Simulation summary

According to r2SCAN, CoIr2Ge4 (space group C2/m) has a magnitude of the Ir quadrupole coupling constant of 358 MHz and a highest Ir NQR frequency of 182 MHz.
According to r²SCAN+SOC, Sr8Cu3In4N5 (space group Immm) (remark: The undoped crystal's own electrons and holes change the coefficient by 10 μV/K or more up to 10²⁰ per cm³ at 300 K, up to 10²¹ at 600 K and up to 10²¹ at 900 K, and the second set's often at heavier doping and lower temperature too. Those values, of which some even have their sign reversed, hang on the overlap, and on giving electrons and holes the same relaxation time. r2SCAN can close a real gap) has a Seebeck coefficient S_a of the undoped material at 300 K of -13 μV K⁻¹, a Seebeck coefficient S_a of the undoped material at 600 K of -5 μV K⁻¹, a Seebeck coefficient S_a of the undoped material at 900 K of 7 μV K⁻¹ and a S_b (undoped, 900 K) of 20 μV K⁻¹.
At the HSE06+SOC level, the junction between In0.0625Al0.125Ga0.8125N and Al0.8125In0.1875N, coherently strained to (0001)-oriented GaN (remark: this method failed a lab check: barrier for holes) shows a band offset VBM(In0.0625Al0.125Ga0.8125N) − VBM(In0.1875Al0.8125N) of 0.392 eV.
At the r²SCAN+SOC level, Ni12IrGe3 (space group P4/mmm) shows an Ir orbital magnetic moment (spin quantization axis along c) of 0.133 μB and a m_L(Ir) with spins along the a direction of 0.205 μB.
At the r2SCAN level, KF5 (space group P-1) shows a cell volume per atom of 15.7 Å^3/atom.
At the r²SCAN+SOC level, RhPd2Cu (space group P4/mmm) shows a magnetocrystalline anisotropy energy per unit volume of 0.27 MJ/m³, a magnetic anisotropy energy (MAE) of 0.093 meV per magnetic atom, an anisotropy field B_a of 1.7 T and a hardness parameter κ of 1.44.
At the r²SCAN+SOC level, MgFeRuP2 (space group I-4m2) shows a magnetocrystalline anisotropy energy per unit volume of -0.47 MJ/m³ and a magnetic anisotropy energy (MAE) of -0.21 meV per magnetic atom.
At the HSE06 level, Ba5TaN4F2 (space group Amm2) shows a calculated smallest direct gap of 1.17 eV and a calculated band gap including spin-orbit coupling of 0.94 eV.
At the r2SCAN level, potassium stannate trihydrate (space group R-3) (for T = 300 K) shows a 100 × τ_4ph⁻¹/τ_total⁻¹ for heat-carrying modes of 10 and an off-diagonal contribution to lattice thermal conductivity in percent of 10.
At the r2SCAN level, a neutral scandium-site vacancy (VSc) in ScTi2Al5 (space group I4/mmm) (scandium-rich environment) (remark: ends as Ti on Sc's site beside a vacancy of Ti) shows an E_f of 2.22 eV.
According to r²SCAN with HSE06 band edges, a niobium atom occupying a tungsten lattice site (NbW) in scheelite-type barium tungstate (defect formation energy minimized over growth conditions) has a formation energy E_f of the defect with charge +2 for a Fermi level at the top of the valence band of -0.13 eV, a formation energy E_f of the defect with charge 0 for a Fermi level at the top of the valence band of 1.89 eV and a formation energy E_f of the defect with charge -1 for a Fermi level at the top of the valence band of 3.75 eV.
According to r2SCAN, Y3Mg3Ir2Cu (space group P-62m) has an electric field gradient V_zz at Ir of 15.9 ×10²¹ V/m², an Ir quadrupolar asymmetry parameter η_Q of 0.00, a magnitude of the Ir quadrupole coupling constant of 314 MHz and a highest Ir NQR frequency of 157 MHz.
At the r²SCAN+SOC level, negative charge carriers (e⁻) in Bi3AsTe6 (space group R3m) (remark: The undoped crystal's own electrons and holes change the coefficient by 10 μV/K or more up to 10¹⁹ per cm³ at 300 K, up to 10¹⁹ at 600 K and up to 10²⁰ at 900 K, and the second set's often at heavier doping and lower temperature too. Those values, of which some even have their sign reversed, hang on the gap, and on giving electrons and holes the same relaxation time. r2SCAN usually makes a gap too narrow. HSE06 gives these bands a gap of 0.07 eV) shows a S at carrier concentration 1e+18 cm⁻³ and T = 600 K of 1 μV K⁻¹ and a S at carrier concentration 1e+19 cm⁻³ and T = 600 K of -47 μV K⁻¹.
According to r²SCAN+SOC, electrons in Ba3AlSb3 (space group Cmce) (remark: The undoped crystal's own electrons and holes change the coefficient by 10 μV/K or more up to 10¹⁸ per cm³ at 600 K and up to 10¹⁹ at 900 K, and the second set's often at heavier doping and lower temperature too. Those values hang on the gap, and on giving electrons and holes the same relaxation time. r2SCAN usually makes a gap too narrow. HSE06 gives these bands a gap of 0.80 eV) has a maximum power factor per unit relaxation time (PF/τ) for Seebeck magnitudes ≥ 100 μV/K at 600 K of 11 ×10¹⁰ W/(m K² s).
According to r²SCAN+SOC, FePd4Cu3 (space group P4/mmm) has a magnetocrystalline anisotropy energy per unit volume of 0.042 MJ/m³ and a magnetic anisotropy energy (MAE) of 0.028 meV per magnetic atom.
At the r²SCAN+SOC level, WMo2Te6 (space group P3m1) (remark: The undoped crystal's own electrons and holes change the coefficient by 10 μV/K or more up to 10¹⁸ per cm³ at 600 K and up to 10¹⁹ at 900 K, and the second set's often at heavier doping and lower temperature too. Those values hang on the gap, and on giving electrons and holes the same relaxation time. r2SCAN usually makes a gap too narrow. HSE06 gives these bands a gap of 0.87 eV) shows a Seebeck coefficient S_a of the undoped material at 300 K of 230 μV K⁻¹, an intrinsic S_cc(300 K) of -1360 μV K⁻¹, an intrinsic S_cc(600 K) of -800 μV K⁻¹ and an intrinsic S_cc(900 K) of -611 μV K⁻¹.